Task: estimate the PBEsol result for Ge1 Pt2 Si1 Ti2 in P-4m2, no. 115 ((001) biaxial strain, ε_∥ = +2.4%, ε_⊥ = 0).
Answer: strain energy per atom 20.60 meV atom⁻¹ and average in-plane stress (σ_xx + σ_yy)/2 (tensile > 0) 8.109 GPa

Q: What does GAM give for O6 Ru2 Sr1 in P-31m, no. 162 ((10-10) in-plane biaxial strain of -1.6%)?
A: The strain energy per atom is 3.151 meV atom⁻¹ and the average in-plane stress (σ_xx + σ_yy)/2 (tensile > 0) is -2.026 GPa.

Task: estimate the r2SCAN+D3(BJ) result for As1 Bi3 Se6 in R3m, no. 160 ((0001) biaxial strain, ε_∥ = +2%, ε_⊥ = 0).
Answer: strain energy per atom 7.555 meV atom⁻¹ and average in-plane stress (σ_xx + σ_yy)/2 (tensile > 0) 2.123 GPa

Q: What does PET-OMat-S (machine-learned potential) give for Ca1 Co2 O6 in P-31m, no. 162 (uniaxial strain ε = +0.75% along [11-20])?
A: The strain energy per atom is 0.295 meV atom⁻¹ and the axial stress under uniaxial loading (tensile positive) is 0.967 GPa.